PdNi2Al3 [P4/mmm], (110) surface, 10.3 Å film by r²SCAN → surface energy γ 1.61 J/m^2
IrZrSi [#62], (100) face, 6.5 Å slab by SCAN+rVV10 (remark: doubtful: it includes the strain energy of another functional's geometry) → surface energy γ 2.80 J/m^2
TaYN2 [#166], (10-10) face, 4.6 Å slab by HSE (remark: doubtful: it includes the strain energy of another functional's geometry) → surface energy γ 2.14 J/m^2
Ga3IrCa [#107], (100) face, 4.2 Å slab by HSE (remark: doubtful: it includes the strain energy of another functional's geometry) → surface energy γ 0.96 J/m^2